DFT results

Mo2SSeTe2 [Cm], nanosheet, number of layers: 4 | SCAN+rVV10 (remark: doubtful) | CBM depth below vacuum: 4.45 eV
BaTeO4 [P21/c] | GW (G₀W₀@r2SCAN) | computed widest DOS gap near the Fermi level E_F: 5.062 eV | computed occupied-unoccupied gap: 5.062 eV
chalcopyrite copper indium sulfide, Ca-for-Cu substitution, 1-in-8 replacement | MACE-MPA-0+D3(BJ) (machine-learned potential) | substitutional energy: -2.35 eV
AgCuNiSn [P21/m], (010) surface, 4.3 Å film | MACE-MPA-0 (machine-learned potential) | surface energy per unit area: 0.78 J m⁻²